the aqueous cleavage of the In-O bond of [In(OH)3-OSi(OH)3]⁻ (a cluster model of a silicate of In) by HCl, 3 further explicit waters, etchant at 1 mol/L, its parts already together, an alternative to the lowest path found, a path on which the metal first binds the new group | LC-ωPBE-D3(BJ)/SMD//B3LYP-D4 (remark: this method missed its lab check; the metal has fewer neighbors than in many solids, so may react far more easily than its film; the metal may hold too few waters; ωB97M-V's barriers on metals are below measured ones; forms with a further bridge, which can be much lower, were left out) | largest free energy barrier at 25 °C measured from the reactants or any preceding minimum 28.1 kJ/mol
bare TiN(100), reaction SiH3(NSi2H6) → SiH3* + NSi2H6* (dissociative adsorption), 1.16 nm² cell | r2SCAN+rVV10 (remark: not checked against measurements; its electronic state is in doubt) | reaction energy for the lowest-energy site found, from separated reactants to product -1.86 eV
c-silicon, complex formed by a substitutional Sb dopant and a C interstitial defect, net spin 1 μB at charge 0 and 0 μB at charge -1 | DD-r2SCAN + one-dimensional multiphonon theory with HSE06 coupling (remark: such values missed their lab check badly, and real capture can be far faster) | electron capture cross-section σ_n at 300 K via direct multiphonon emission, defect charge q = 0 before capture 2.4e-14 cm²
dissociation of adsorbed Si3H8 into adsorbed SiH3SiH2 and SiH3 on the Ru/Si-terminated (110) surface of CsCl-structured RuSi bearing 14.4 Si atoms per nm², 0.97 nm² cell | RPBE//rev-vdW-DF2 | transition-state energy relative to the gas-phase reactant 1.63 eV
reaction Mo((CH3)3CN)2(N(CH3)2)2(g) + 2 SiH3Cl(g) → MoSi2(s) + 2 (CH3)3CNH2(g) + 2 CH3NCH2(g) + H2(g) + 2 HCl(g) | ωB97M(2) with measured sublimation enthalpies and rev-vdW-DF2's formation energy of the solid (remark: the same calculation in ωB97M-V missed its lab check) | heat of reaction at 298 K (ΔH) -0.05 eV
4H-silicon carbide, complex formed by B substituting for C and vanadium substituting for Si, 4H polytype, charge -1, spin 1/2, on the quasi-cubic site of C and the quasi-cubic site of Si, about Cs symmetry, nucleus: Si with 4 C at 1.86 to 1.89 Å, 3.11 Å from the atom with the most spin, mean of 2 alike | DD-PBE0 on HSE06 geometries (remark: a mean over unlike nuclei or directions; sensitive to the k-mesh; the isotropic part lacks core polarization) | Fermi-contact hyperfine coupling a for silicon-29 -35.0 MHz | b(²⁹Si) (A∥ = a + 2b) -1.57 MHz
bare, unpassivated amorphous Al2O3, N atom (bonded to 2 C and Si, and to Al of the surface) of intact adsorbed SiMe3(NMe2), coverage 0.90 per nm² | PBEsol ΔSCF on r2SCAN+rVV10 geometries (remark: its lab check passed, but had no case like this; one small patch, and a learned potential made the glass; at best metastable, as a reacted form is lower) | BE(N 1s) relative to E_vac of the surface prior to adsorption (single-line experimental calibration) 405.59 eV
Ga replacing As near the interface of Al2O3 on As-terminated GaAs(001), 1.5 Å into the GaAs from interface 2, the lower As-terminated (001) face of GaAs against Al2O3, at a site bonded to 1 Al + 1 As + 2 Ga | TASK (remark: one site in one model; shallow levels aren't counted; includes a wider rearrangement of the stack) | q(E_F = E_VBM), GaAs 1 e | favored charge state under n-type-limit conditions, E_F = E_C of GaAs -2 e